Calculated properties

Calculations on a C atom (in C7H12HfNO2; bonded to H, 2 C and Hf; one of 5 alike) of the adsorbed product of the step O-Hf(C5H5)(NMe2)2* + H2O2 → O-Hf(C5H5)(NMe2)(OOH)* + HNMe2 (earlier: HfCp(NMe2)3 binds at O-H and loses NMe2 as HNMe2) on α-cristobalite SiO2(101) with 4.9 single silanols per nm² (coverage 0.61 per nm²) with r2SCAN+rVV10 (remark: the product may have lower forms) yield a C-H bond distance of 1.08 angstrom, a minimum bond distance r_min(C–C) of 1.41 angstrom, a longest C–C bond length of 1.42 angstrom, a C-Hf bond distance of 2.52 angstrom and a Δz above the uppermost heavy atom of the adsorbate-free surface of 2.0 angstrom.